First-principles data

- low-density non-crystalline InGaZnO4 (mass density 5.53 g/cm³), O atom (bonded to 2 In and 2 Zn; 3.28 Å from the defect) at interstitial H (charge -1; as H on metal; nearest metals In at 1.9 Å, In at 2.3 Å, Ga at 3.2 Å, In at 3.2 Å and In at 3.3 Å): HSE06 on r²SCAN geometries (remark: such values missed their lab check; a learned potential made the glass; usually not the lowest form at this charge; the sign means little, as η is near 1) NQCC C_Q for ¹⁷O -1.80 MHz